Computed values

## GaAs, Ru_Ga
hybrid DFT (HSE06) results
remark: spin-orbit coupling matters here, and is left out; less sure for a partly filled d or f shell
transition level above valence band (+1/0): 0.59 eV
transition level below conduction band (+1/0): 0.77 eV

## beta-Si₃N₄, (O_N–Si_N) defect complex, lowest-energy structure taken separately for each charge
hybrid DFT (HSE06) results
remark: the supercell may bias an open shell's anisotropy; not checked against measurements
transition level above the valence band top at a hydrostatic volume change of -1.5% (0/-1): 4.111 eV
transition level above the valence band top at a hydrostatic volume change of +1.5% (0/-1): 3.825 eV
transition level above the valence band top at -2% biaxial strain in the (001) plane (0/-1): 3.901 eV
transition level above the valence band top at -1% strain under uniaxial stress along [100] in the most favourable orientation (0/-1): 4.041 eV
transition level above the valence band top at +1% strain under uniaxial stress along [100] in the most favourable orientation (0/-1): 4.030 eV

## a (110) superlattice of rock-salt MgO and BeO, 7 and 1 cation planes in turn, stress-free, space group Pm
r2SCAN+rVV10 results
remark: not checked against measurements
effective coordination number of Be: 3
largest displacement of Be from its ideal site: 0.87 Å
largest displacement of O from its ideal site: 0.28 Å

## C–O bond scission in CO* to give C* and O* on Mo(110) at a precoverage of 8.9 C/nm², 1.12 nm² surface supercell
harmonic transition-state theory on r2SCAN+rVV10//rev-vdW-DF2 results
remark: the same calculation in rev-vdW-DF2 missed its lab check on clean surfaces' barriers; the layer has a lower arrangement that the search missed; the surface itself rearranges; the layer rearranges into a higher form than its reference, and a lower one may exist; may include a further rebuilding of the surface; any barrier to entering the layer is left out
log10 of the reaction probability per collision from the gas (300 °C, if the layer doesn't block it): 0.0

## gas-phase oxidative addition WCp2 + H2 → WH2Cp2
r2SCAN-D4//ωB97X-D3(BJ) results
remark: the same calculation in ωB97M-V missed its lab check on activation energies; strong spin-orbit coupling is left out
activation enthalpy at 298 K (from separated reactants, triplet path): 60.7 kJ/mol

## two-atom system of uncharged Co and Zr in free space, lowest state found, E(AB) − E(A) − E(B)
scalar-relativistic Hartree-Fock results
remark: not checked against measurements
interaction energy (0.25 Å apart): 10959.9 eV
interaction energy (0.3 Å apart): 7147.0 eV
interaction energy (0.35 Å apart): 4756.6 eV
interaction energy (0.4 Å apart): 3317.2 eV
interaction energy (0.45 Å apart): 2375.7 eV
interaction energy (0.5 Å apart): 1731.1 eV

## 4H-SiC, O_C, 4H structure, defects on C(h) at 1 × 10²⁰ cm⁻³, charge +1, 1 unpaired spin, phonon scattering by carriers excluded, 300 K, BTE-RTA
PBEsol (partly with r2SCAN force constants) + T-matrix and Boltzmann transport results
remark: the same calculation in r2SCAN missed its lab check on dopants that give free carriers; the defect's scattering is probably a little low; leaves out scattering by the defect's spin or reorientation; from a small supercell, whose images affect the defect strongly
phonon frequency (below which 50% of the heat is carried): 2.6 THz
phonon mean free path (below which 50% of the heat is carried): 1300 nm

## one Pt atom on free-standing pristine monolayer h-BN, at 6% biaxial tension
rev-vdW-DF2 on r2SCAN+rVV10 geometries results
remark: the same calculation in r2SCAN+rVV10 missed its lab check
binding energy (at its deepest site, against the free atom, positive if bound): 2.23 eV
energy relative to the free atom (at the transition state for passing through): 1.42 eV

## PtAl [P2₁3, #198], freestanding 0.46-nm-diameter nanowire oriented along the [110] direction, longitudinal transport at 300 K, one 8-atom Al₄Pt₄ unit per period
DFT (r2SCAN) results
remark: not checked against measurements; partly reconstructed from the ideal cut
ballistic conductance (Fermi level shifted by -0.2 eV): 2.10 G₀
ballistic conductance (Fermi level shifted by -0.1 eV): 0.141 G₀
ballistic conductance (Fermi level shifted by +0.1 eV): 0.176 G₀
ballistic conductance (Fermi level shifted by +0.2 eV): 1.64 G₀

## a free-standing (-101) film of 8 cation layers cut from monoclinic (P21/c) ZrO2, with 2 H2O taken up on each face per 35 Å² cell
r2SCAN+rVV10 results
remark: not checked against measurements
energy relative to the bulk monoclinic (P21/c) phase and free H2O at 0 K: 61.1 meV per cation

## gaseous SiMe2F2⁺, doublet, cation of: difluorodimethylsilane
ωB97X-D3(BJ) results
shortest Si-C distance (center to ligand): 1.832 Å
longest Si-C distance (center to ligand): 2.143 Å
Si-F distance (center to ligand): 1.557 Å
C-Si-C angle: 103 degrees
smallest C-Si-F angle: 100 degrees
largest C-Si-F angle: 118 degrees

## the reaction NH3* + F* → NH2* + HF* on Ir(211)
harmonic transition-state theory on r2SCAN+rVV10//rev-vdW-DF2 results
remark: the same calculation in rev-vdW-DF2 missed its lab check on barriers; a lower minimum lies just before the saddle
log10 of the forward rate constant in s⁻¹ (200 °C, per site at unit coverages): 3.9
log10 of the forward rate constant in s⁻¹ (300 °C, per site at unit coverages): 5.5
log10 of the forward rate constant in s⁻¹ (400 °C, per site at unit coverages): 6.6

## the gas-phase ion-pair formation e⁻ + HfMeF3 → HfMeF2⁺ + F⁻ + e⁻
CCSD(T)//ωB97X-D3(BJ) results
remark: not checked against measurements
thermochemical threshold energy at 0 K: 11.12 eV

## amorphous In-Ga-Zn oxide (In:Ga:Zn = 1:3:2), Ga atom (bonded to 5 O; 3.83 Å from the defect) at interstitial H (charge -1; as H on metal; nearest metals Zn at 1.9 Å, In at 1.9 Å, Ga at 2.6 Å, In at 2.8 Å and Zn at 2.8 Å)
DFT (r2SCAN) results
remark: not checked against measurements; a learned potential made the glass; usually not the lowest form at this charge; includes a lasting rearrangement of the glass; without the cell's charged background, about 0.2 eV higher per unit of positive charge; with the core hole its sign may differ
initial-state Ga 1s binding-energy shift (relative to its element's mean in the defect-free film): -0.13 eV
initial-state Ga 1s binding-energy shift (relative to the same atom without the defect): 0.07 eV

## gas-phase dissociative electron attachment e⁻ + MoCl(OEt) → MoCl + OEt⁻
PBE0-D3(BJ)//ωB97X-D3(BJ) results
remark: not checked against measurements
thermochemical threshold energy at 0 K: 1.95 eV

## a-InGaZnO₄ cooled at a rate of 270 × 10¹² K/s, Ga atom (bonded to 4 O; 2.34 Å from the defect) at interstitial H (charge +1; as a hydroxyl; nearest metals Ga at 2.3 Å, In at 2.5 Å, Ga at 2.5 Å, Zn at 2.6 Å and Ga at 2.7 Å)
HSE06 on r2SCAN geometries results
remark: such values missed their lab check; a learned potential made the glass
quadrupole coupling C_Q of ⁷¹Ga: 16.5 MHz